PBEsol gives Mg2RhGa in Fm-3m a net magnetic moment of 0.00 μB/atom. HSE06 gives monoclinic BaSrBiTaO6 in Pc a net magnetic moment of 0.00 μB/atom. PBE predicts that SrOs2Si2 in I4/mmm has a net magnetic moment of 0.00 μB/atom. r2SCAN predicts that orthorhombic CaMgIn in Pnma has a net magnetic moment of 0.00 μB/atom.